When a C atom (bonded to H and 2 N; C-N 1.33 to 1.34 Å) of intact adsorbed 1,2,4-triazole on amorphous HfO2 with 6.7 OH per nm² (coverage 0.84 per nm²) is calculated with PBEsol ΔSCF on r²SCAN+rVV10 geometries (remark: not checked against measurements; one small patch, and a learned potential made the glass; less sure, as electrons probably drifted into a level that the hole pulls down), the core-level C 1s binding-energy shift (relative to C bonded to H and 2 N in gaseous triazole, 1.32 and 1.34 Å from its heavy neighbours) is -1.10 eV.
When gaseous CCl2BrI (name: bromodichloroiodomethane) is calculated with ωB97M-V//ωB97X-D3(BJ) (remark: the ion is at best metastable), the AIE is 9.59 eV.